Calculated properties

Q: What does TASK on r2SCAN+rVV10 geometries give for 2H-phase WS2 (P63/mmc) with 2.08% Ge-for-S substitution (dopant concentration 7.7×10²⁰ cm⁻³) (layered bulk, q = 0 dopants in a periodic supercell, cell fixed at the host r2SCAN+rVV10 lattice, dopant site 3m, spin-orbit coupling not included) (remark: not checked against measurements; another form is close in energy, and other methods may prefer it; other states lie between the host-like edges)?
A: The calculated doped-minus-undoped band gap difference using the host-like band edges is -0.060 eV.

Task: estimate the DFT-r2SCAN result for Sb-substituted InAs (F-43m, As-site dopant fraction 6.25%, dopant concentration 1.1×10²¹ cm⁻³) (periodic impurity array (q = 0), undoped r2SCAN+rVV10 latt. params., w/o SOC) (remark: the same calculation in HSE06 missed its lab check).
Answer: calculated doped-minus-undoped band gap difference using the host-like band edges 0.031 eV

Q: What does TASK on r2SCAN geometries give for ZnSe (space group F-43m) doped with 6.9×10²⁰ cm⁻³ P occupying 3.12% of the Se sublattice (periodic dopants in the neutral charge state, lattice vectors of the r2SCAN-relaxed undoped host, spin-orbit effects omitted) (remark: the same calculation in HSE06 missed its lab check)?
A: The calculated doped-minus-undoped band gap difference using the host-like band edges is -0.056 eV.

Q: What does LAK on r2SCAN+rVV10 geometries give for γ-InSe (R3m) with 2 % of the In atoms substituted by Cd, i.e. 3.4×10²⁰ Cd per cm³ (bulk vdW solid, neutral dopant array, site coordinated by 3 Se plus 1 In in the upper half of the layer (z), undoped-host lattice parameters from r2SCAN+rVV10, site point group 3m, SOC off) (remark: the same calculation in HSE06 missed its lab check; another form is close in energy, and other methods may prefer it)?
A: The calculated doped-minus-undoped band gap difference using the host-like band edges is -0.014 eV.

Task: estimate the TASK on r2SCAN+rVV10 geometries result for HfS2:Br (space group P-3m1) with Br substituting 1.04% of S, [Br_S] = 3.1×10²⁰ cm⁻³ (ordered uncharged dopants in a bulk layered crystal, r2SCAN+rVV10-optimized lattice of the undoped material, spin-orbit effects ignored) (remark: the same calculation in HSE06 missed its lab check).
Answer: calculated doped-minus-undoped band gap difference using the host-like band edges -0.010 eV

Q: What does HSE06 on r2SCAN geometries give for InP (space group F-43m) doped with 6.1×10²⁰ cm⁻³ Ga occupying 3.12% of the In sublattice (periodic impurity array (q = 0), undoped r2SCAN+rVV10 latt. params., w/o SOC) (remark: this method missed its lab check)?
A: The calculated doped-minus-undoped band gap difference using the host-like band edges is -0.022 eV.

Task: estimate the LAK on r2SCAN geometries result for Si-substituted BAs (F-43m, B-site dopant fraction 3.12%, dopant concentration 1.1×10²¹ cm⁻³) (periodic dopants in the neutral charge state, lattice vectors of the r2SCAN-relaxed undoped host, spin-orbit effects omitted) (remark: the same calculation in HSE06 missed its lab check).
Answer: calculated doped-minus-undoped band gap difference using the host-like band edges -0.072 eV

Q: What does HSE06 on r2SCAN geometries give for Pb-doped Si3Ge (P-4m2, 2.08% of Si sites substituted, 7.5×10²⁰ cm⁻³) (ordered alloy, periodic neutral dopants, site beside 2 Si and 2 Ge, undoped r2SCAN lattice, site symmetry mm2, no SOC) (remark: this method missed its lab check; another form is close in energy, and other methods may prefer it)?
A: The calculated doped-minus-undoped band gap difference using the host-like band edges is -0.049 eV.

Task: estimate the TASK on r2SCAN geometries result for Mg-doped GaAlAs2 (P-4m2, 3.12% of Al sites substituted, 3.4×10²⁰ cm⁻³) (ordered alloy, periodic dopants in charge state q = 0, undoped lattice parameters from r2SCAN, w/o SOC) (remark: the same calculation in HSE06 missed its lab check).
Answer: calculated doped-minus-undoped band gap difference using the host-like band edges -0.028 eV

Task: estimate the LAK on r2SCAN geometries result for InP (space group F-43m) doped with 6.1×10²⁰ cm⁻³ Y occupying 3.12% of the In sublattice (periodic impurity array (q = 0), undoped r2SCAN+rVV10 latt. params., w/o SOC) (remark: the same calculation in HSE06 missed its lab check).
Answer: calculated doped-minus-undoped band gap difference using the host-like band edges 0.106 eV

Q: What does LAK on r2SCAN geometries give for SnO2 (P42/mnm) at a substitutional Pb doping level of 5.7×10²⁰/cm³ (2.08% of Sn positions) (periodic dopants in the neutral charge state, lattice vectors of the r2SCAN-relaxed undoped host, spin-orbit effects omitted) (remark: the same calculation in HSE06 missed its lab check)?
A: The calculated doped-minus-undoped band gap difference using the host-like band edges is -0.075 eV.

Q: What does TASK on r2SCAN geometries give for P-4m2 InAlP2 doped with 1.4×10²¹ cm⁻³ Mg (12.5% of the Al sites) (ordered alloy, periodic dopants in charge state q = 0, undoped lattice parameters from r2SCAN, w/o SOC) (remark: the same calculation in HSE06 missed its lab check; the band edge that is followed isn't the host's outermost in this method)?
A: The calculated doped-minus-undoped band gap difference using the host-like band edges is 0.013 eV.

Q: What does LAK on r2SCAN+rVV10 geometries give for 2H-WSe2 (P63/mmc) with Sb on 2.08% of the Se sites (6.7×10²⁰ cm⁻³) (bulk layered crystal, periodic array of neutral dopants, at the undoped r2SCAN+rVV10 lattice, no spin-orbit coupling) (remark: the same calculation in HSE06 missed its lab check)?
A: The calculated doped-minus-undoped band gap difference using the host-like band edges is -0.050 eV.

Q: What does DFT-r2SCAN give for P4̅m2 InAlP2 with Se at 6.8×10²⁰ cm⁻³ on 3.12% of P sites (ordered alloy, periodic dopants in charge state q = 0, undoped lattice parameters from r2SCAN, w/o SOC) (remark: the same calculation in HSE06 missed its lab check)?
A: The calculated doped-minus-undoped band gap difference using the host-like band edges is 0.004 eV.

Task: estimate the DFT-r2SCAN result for ZnSe (space group F-43m) doped with 3.4×10²⁰ cm⁻³ Br occupying 1.56% of the Se sublattice (periodic dopants in the neutral charge state, lattice vectors of the r2SCAN-relaxed undoped host, spin-orbit effects omitted) (remark: the same calculation in HSE06 missed its lab check).
Answer: calculated doped-minus-undoped band gap difference using the host-like band edges -0.014 eV

Task: estimate the LAK on r2SCAN geometries result for InP (F-43m) with Y on 1.56% of the In sites (3.1×10²⁰ cm⁻³) (periodic array of neutral dopants, at the undoped r2SCAN+rVV10 lattice, no spin-orbit coupling) (remark: the same calculation in HSE06 missed its lab check).
Answer: calculated doped-minus-undoped band gap difference using the host-like band edges 0.052 eV